At the HSE level, Pb$_{4}$S$_{2}$Se$_{3}$Sn$_{2}$Te in Cm, No. 8 shows an E$_{mix}$ (ref. Pb$_{2}$SnSTe$_{2}$ and Pb$_{2}$SnSSe$_{2}$, both P3m1) of 7.784 meV per atom. According to r²SCAN, Pb$_{4}$S$_{2}$SeSn$_{2}$Te$_{3}$ in Cm, No. 8 (remark: doubtful: it includes the strain energy of another functional's geometry) has an E$_{mix}$ (ref. Pb$_{2}$SnSTe$_{2}$ and Pb$_{2}$SnSSe$_{2}$, both P3m1) of 7.236 meV per atom.